First-principles data

[r2SCAN] H segregated to the coincidence interface between Ru(0001) and TiN(001), 1 solute per 1.01 nm², 16:11 surface unit cell match, twist angle 4.3°, TiN strain 3.1% and -0.2% (remark: not checked against measurements; an idealized interface, with no sites tried inside the TiN): interstitial-solute segregation energy to the TiN fracture surface from bulk ruthenium (negative for favorable segregation) = -0.07 eV